Simulation summary

| formula | symmetry | case | theory | remark | result | lab value |
|---|---|---|---|---|---|---|
| Ni2PtAg3Bi6 | R-3 | -1% biaxial strain in the (0001) plane | r²SCAN | - | lattice constant a 7.466 Å; lattice constant c 17.20 Å; density 11.34 g/cm³; mean distance to the nearest neighbour 2.765 Å; shortest distance from Pt to its first shell of neighbours 2.833 Å; longest distance from Pt to its first shell of neighbours 2.868 Å | - |
| Pd2AuInSn | P3m1 | - | r²SCAN | - | lattice constant a 4.458 Å; lattice constant c 5.617 Å; density 11.05 g/cm³; mean distance to the nearest neighbour 2.694 Å | - |
| L12 Pt3Co | - | - | r²SCAN | - | lattice constant a 3.870 Å; density 18.45 g/cm³; mean distance to the nearest neighbour 2.737 Å; mean distance from Pt to its 12 nearest neighbours 2.737 Å | a = 3.84 Å (L1_2) |
| MgSc2In | Pmmm | - | r²SCAN | - | lattice constant a 3.276 Å; lattice constant b 4.276 Å; lattice constant c 6.465 Å; density 4.199 g/cm³; mean distance to the nearest neighbour 3.134 Å | - |
| Hf2TiSiO8 | I-4m2 | under 9 GPa pressure | r²SCAN | - | lattice constant a 6.583 Å; lattice constant c 6.116 Å; density 7.029 g/cm³; mean distance to the nearest neighbour 1.760 Å; shortest distance from Ti to its first shell of neighbours 1.770 Å; longest distance from Ti to its first shell of neighbours 1.770 Å | - |
| CuS | P63mc | +1.2% isotropic strain within the (0001) plane | r²SCAN | - | lattice constant a 3.679 Å; lattice constant c 23.81 Å; density 4.550 g/cm³; mean distance to the nearest neighbour 2.239 Å; shortest distance from S to its first shell of neighbours 2.232 Å; longest distance from S to its first shell of neighbours 2.255 Å | unstrained CuS (P63/mmc): density = 4.68 g/cm³ |
| Ca6HfSe2S6 | Fm-3m | - | HSE06 | - | lattice constant a 11.46 Å; density 3.393 g/cm³; mean distance to the nearest neighbour 2.736 Å | - |
| Zr4AgGa | I422 | - | r²SCAN | doubtful: the k-mesh, or the interpolation on it, may be too coarse | lattice constant a 6.889 Å; lattice constant c 5.256 Å; mean distance from Ag to its 2 nearest neighbours 2.628 Å | - |